First-principles data

AlB3N4(11-20) surface (space group P3m1), 6.8 Å thin film
functional: LAK
remark: doubtful: it includes the strain energy of another functional's geometry
surface energy: 0.95 J/m²

ScPdZnAl(110) surface (space group F-43m), 6.8 Å thin film
functional: PET-OMAD-S (machine-learned potential)
surface energy: 1.30 J/m²

LaYSc2O6(010) surface (space group Cm), 5.2 Å thin film
functional: DFT (PBEsol)
surface energy: 1.31 J/m²

LiBC(11-20) surface (space group P63/mmc), 6.9 Å thin film
functional: PET-OMAD-S (machine-learned potential)
surface energy: 2.99 J/m²